formula	symmetry	case	functional	remark	result
Al7 Cu24 Te1	Pm-3m	-	r²SCAN	-	density 7.70 g/cm³; energy above competing phases 68 meV/atom; cohesive energy 3.90 eV/atom; states at Fermi level 0.29 per eV per atom
Gd1 Lu1 O5 Si1	P21/c	-	r²SCAN	-	bulk modulus 144 GPa
Ga1 H2 Ru1 Th1	P63/mmc	-	r²SCAN	-	shear modulus 32 GPa; Young's modulus 89 GPa
Ac3 N11 Si6	P4bm	-	r²SCAN	-	bulk modulus 166 GPa
ordered CsPt2Ge1.5Si0.5	Amm2	-	r²SCAN	-	formation energy -0.53 eV/atom
Hg1 In15 O24	P1	-	r²SCAN	the magnetic order is undecided	largest atomic moment 0.22 μB; magnetisation 0.02 T; lead of parallel spins over the best other order 0.0 meV per magnetic atom
Ga1 K1 Te2	I4/mcm	-	the study of doping limits (r2SCAN+rVV10, against HSE06's band edges)	-	p-type doping limit above the valence-band top -0.46 eV; n-type doping limit below the conduction-band bottom -0.30 eV
LiAlGe2P4	I-4	(001) surface	r²SCAN	may be polar	surface energy 0.85 J/m2